Computed values

crystal; space group; theory; electron effective mass [m_e]
WMo₂Te₄Se₂; P3m1, no. 156; r²SCAN+rVV10; 0.69
KAg₂PSeS₃; Cm, no. 8; r2SCAN meta-GGA; 0.25
Cs₂PuBr₅Cl; I4mm, no. 107; r²SCAN+rVV10; 20.00
CaBe₂P₂; P3̄m1, no. 164; r2SCAN meta-GGA; 0.45
Cs₂RuCl₄F₂; I4/mmm, no. 139; r²SCAN+rVV10; 28.00
NbBr₃ (niobium(III) bromide); P1̄, no. 2; r²SCAN+rVV10; 5.10
SrHAsO4; P2/c; r2SCAN meta-GGA; 0.47
garnet-type Ca₃Rh₂Ge₃O₁₂; -; r2SCAN meta-GGA; 6.50
RbSbH₂Br₈; P1̄, no. 2; r²SCAN+rVV10; 3.10
Sr3(SH)4S; P-3m1; r²SCAN+rVV10; 0.86
AgVO₃·H₂O; Pnma, no. 62; r²SCAN+rVV10; 9.10
NiPd₂F₈; C2/m, no. 12; r²SCAN+U; 2.10
RbNaSrCl₄; P2₁/m, no. 11; r²SCAN+rVV10; 0.48
Ba₃B₆O₁₁(OH)₂; Pc, no. 7; r2SCAN meta-GGA; 0.96
ordered Cs₀.₄Li₀.₆I; C2/m, no. 12; r²SCAN+rVV10; 0.45
K₂TbErTe₄; P2/m, no. 10; r²SCAN+rVV10; 0.50